DFT results

[G₀W₀@r2SCAN, before the exciton] Ca6N3ClF2 (P-3m1): calculated G0W0 band gap without excitonic effects = 3.67 eV
[G₀W₀@r2SCAN, before the exciton] rock-salt calcium telluride (Fm-3m): calculated G0W0 band gap without excitonic effects = 3.23 eV
[G₀W₀@r2SCAN, before the exciton] Be3ZnSe4 (P-43m): calculated G0W0 band gap without excitonic effects = 4.22 eV
[G₀W₀@r2SCAN, before the exciton] MoY2O6 (P212121): calculated G0W0 band gap without excitonic effects = 4.36 eV
[G₀W₀@r2SCAN, before the exciton] breyite (calcium metasilicate) (P-1): calculated G0W0 band gap without excitonic effects = 7.98 eV
[G₀W₀@r2SCAN, before the exciton] Mg6TiO8 (Fm-3m): calculated G0W0 band gap without excitonic effects = 6.78 eV
[G₀W₀@r2SCAN, before the exciton] perovskite cadmium hafnate: calculated G0W0 band gap without excitonic effects = 4.29 eV
[G₀W₀@r2SCAN, before the exciton] Al2ZnSe2S2 (Imma): calculated G0W0 band gap without excitonic effects = 3.07 eV